CuC2N3 (space group Cmcm), Se substituting for N (next to 1 C), 1 in 24 | rev-vdW-DF2 | calculated highest occupied to lowest unoccupied eigenvalue gap 0.354 eV
delta-GaSe (space group P63mc), Si substituting for Ga (site 2 of 4), 1 in 24 | DFT (LDA) | calculated highest occupied to lowest unoccupied eigenvalue gap 0.000 eV
ordered Ga0.5Al0.5Sb (space group Pmm2, #25), lead on the gallium site (site 3 of 3), 1 in 6 | DFT (PBEsol) | calculated highest occupied to lowest unoccupied eigenvalue gap 0.000 eV
In2Sb4Se4Te5, Ge substituting for Sb (site 3 of 4) in a sheet, 12.5% Ge | hybrid DFT (HSE06) | calculated highest occupied to lowest unoccupied eigenvalue gap 0.000 eV